Within DFT-r2SCAN, substitutional iron on the carbon site in 4H-silicon carbide (#186) (on the 2a site with 4 Si neighbours at a mean 1.89 Å) is found to have a nearest-neighbor Fe-Si distance (charge state 0) of 2.04 Å, an off-center distance of the Fe dopant, charge state 0 of 1.11 Å, a nearest-neighbor Fe-C distance (charge state -2) of 2.07 Å and an off-center distance of the Fe dopant, charge state -2 of 1.71 Å.